First-principles data

Formula & Space group & System & Method & Largest lasting moment of a d shell in the paramagnet [μB] & Largest instantaneous moment of a d shell [μB] \\
\hline
Pt2CuAl & P4/mmm & Co substituting for Al, 1 in 8 & PBEsol+DMFT & 1.888 & 1.993 \\
layered perovskite distrontium ruthenate & - & - & PBEsol+DMFT & 0.836 & 1.733 \\
La2Ni4AuSb3 & P-4m2 & neutral Ni vacancy (site 1 of 3), 30-atom cell & PBEsol+DMFT & 0.070 & 0.972 \\
CrCo₃ & P4/mmm & - & PBEsol+DMFT & 0.731 & 2.094 \\